Simulation summary

Cu2Mn2AsBi (P4mm) | DFT (PBEsol) | mean atomic volume 16.2 Å³/atom
La2FeAlO6 (P4/mmm) | DFT (PBE) | mean atomic volume 11.3 Å³/atom